## Pt2SnSiSe2 in P21, temperature: 300
derived from AMSET without the carriers' screening of phonons (r2SCAN's bands fitted to HSE06's, with spin-orbit coupling), and from the phonons' Boltzmann equation (r2SCAN+rVV10) results
ZT_max (p-type, T = 900 K, κ_ph scaled from 300 K): 0.91

## Cs4TiSiAs4 in I222, #23, temperature: 300
derived from AMSET without the carriers' screening of phonons (r2SCAN's bands fitted to HSE06's, with spin-orbit coupling), and from the phonons' Boltzmann equation (r2SCAN) results
ZT_max (p-type, T = 900 K, κ_ph scaled from 300 K): 0.81

## LiTiIrSi in F-43m, #216, temperature: 300
derived from AMSET without the carriers' screening of phonons (r2SCAN's bands fitted to HSE06's, with spin-orbit coupling), and from the phonons' Boltzmann equation (r2SCAN) results
ZT_max (p-type, T = 900 K, κ_ph scaled from 300 K): 0.79

## PdAu2Si2Se6 in Pbam, #55, temperature: 300
derived from AMSET without the carriers' screening of phonons (r2SCAN's bands fitted to HSE06's, with spin-orbit coupling), and from the phonons' Boltzmann equation (r2SCAN+rVV10) results
ZT_max (p-type, T = 900 K, κ_ph scaled from 300 K): 0.64

## AgInTeSe in I212121, temperature: 300
derived from AMSET without the carriers' screening of phonons (r2SCAN's bands fitted to HSE06's, with spin-orbit coupling), and from the phonons' Boltzmann equation (r2SCAN) results
ZT_max (p-type, T = 900 K, κ_ph scaled from 300 K): 2.00

## Ca7Sn2Bi2 in R-3m, #166, temperature: 300
derived from AMSET without the carriers' screening of phonons (r2SCAN's bands fitted to HSE06's, with spin-orbit coupling), and from the phonons' Boltzmann equation (r2SCAN) results
ZT_max (p-type, T = 900 K, κ_ph scaled from 300 K): 0.47

## Li3Sr2NbP4 in P-3m1, #164, temperature: 300
derived from AMSET without the carriers' screening of phonons (r2SCAN's bands fitted to HSE06's, with spin-orbit coupling), and from the phonons' Boltzmann equation (r2SCAN) results
ZT_max (p-type, T = 900 K, κ_ph scaled from 300 K): 0.45

## La3Au3Bi4 in I-43d, temperature: 300
derived from AMSET without the carriers' screening of phonons (r2SCAN's bands fitted to HSE06's, with spin-orbit coupling), and from the phonons' Boltzmann equation (r2SCAN) results
ZT_max (p-type, T = 900 K, κ_ph scaled from 300 K): 2.57

## CuHgZnGaTe4 in I-4, #82, temperature: 300
derived from AMSET without the carriers' screening of phonons (r2SCAN's bands fitted to HSE06's, with spin-orbit coupling), and from the phonons' Boltzmann equation (r2SCAN) results
ZT_max (p-type, T = 900 K, κ_ph scaled from 300 K): 1.26

## Bi2SeS2 in Pnma, #62
derived from AMSET without the carriers' screening of phonons (r2SCAN's bands fitted to HSE06's, with spin-orbit coupling), and from the phonons' Boltzmann equation (r2SCAN+rVV10) results
ZT_max (p-type, T = 900 K, κ_ph scaled from 300 K): 0.6

## perovskite barium metastannate
derived from AMSET without the carriers' screening of phonons (r2SCAN's bands fitted to HSE06's, with spin-orbit coupling), and from the phonons' Boltzmann equation (r2SCAN) results
ZT_max (p-type, T = 900 K, κ_ph scaled from 300 K): 0.21

## BaPTe3 in P21/c, #14, temperature: 300
derived from AMSET without the carriers' screening of phonons (r2SCAN's bands fitted to HSE06's, with spin-orbit coupling), and from the phonons' Boltzmann equation (r2SCAN) results
ZT_max (p-type, T = 900 K, κ_ph scaled from 300 K): 0.44

## half-Heusler TaCoSn, temperature: 300
derived from AMSET without the carriers' screening of phonons (r2SCAN's bands fitted to HSE06's, with spin-orbit coupling), and from the phonons' Boltzmann equation (r2SCAN) results
ZT_max (p-type, T = 900 K, κ_ph scaled from 300 K): 0.81

## Ba3Al2Sb4 in C2/c, #15, temperature: 300
derived from AMSET without the carriers' screening of phonons (r2SCAN's bands fitted to HSE06's, with spin-orbit coupling), and from the phonons' Boltzmann equation (r2SCAN) results
ZT_max (p-type, T = 900 K, κ_ph scaled from 300 K): 0.74

## trimagnesium dibismuthide in I-42d, #122, temperature: 300
derived from AMSET without the carriers' screening of phonons (r2SCAN's bands fitted to HSE06's, with spin-orbit coupling), and from the phonons' Boltzmann equation (r2SCAN) results
ZT_max (p-type, T = 900 K, κ_ph scaled from 300 K): 1.30

## CdSb-type zinc monoarsenide, temperature: 900, bands: hse06, carriers: holes, doping: 19
derived from AMSET without the carriers' screening of phonons (r2SCAN's bands fitted to HSE06's, with spin-orbit coupling), and from the phonons' Boltzmann equation (r2SCAN) results
ZT_max (p-type, T = 900 K, κ_ph scaled from 300 K): 1.30

## tricalcium diantimonide in Pnma, #62, temperature: 300
derived from AMSET without the carriers' screening of phonons (r2SCAN's bands fitted to HSE06's, with spin-orbit coupling), and from the phonons' Boltzmann equation (r2SCAN) results
ZT_max (p-type, T = 900 K, κ_ph scaled from 300 K): 0.34

## YAgTe2 in P3m1, #156, temperature: 300
derived from AMSET without the carriers' screening of phonons (r2SCAN's bands fitted to HSE06's, with spin-orbit coupling), and from the phonons' Boltzmann equation (r2SCAN) results
ZT_max (p-type, T = 900 K, κ_ph scaled from 300 K): 1.55

## Si2TeS in P1, temperature: 300
derived from AMSET without the carriers' screening of phonons (r2SCAN's bands fitted to HSE06's, with spin-orbit coupling), and from the phonons' Boltzmann equation (r2SCAN+rVV10) results
ZT_max (p-type, T = 900 K, κ_ph scaled from 300 K): 0.85

## MgSnSb2 in I-42d, #122, temperature: 300
derived from AMSET without the carriers' screening of phonons (r2SCAN's bands fitted to HSE06's, with spin-orbit coupling), and from the phonons' Boltzmann equation (r2SCAN) results
ZT_max (p-type, T = 900 K, κ_ph scaled from 300 K): 0.79

## ordered Sn0.5Ge0.5Te in R3m, #160, temperature: 300
derived from AMSET without the carriers' screening of phonons (r2SCAN's bands fitted to HSE06's, with spin-orbit coupling), and from the phonons' Boltzmann equation (r2SCAN) results
ZT_max (p-type, T = 900 K, κ_ph scaled from 300 K): 1.81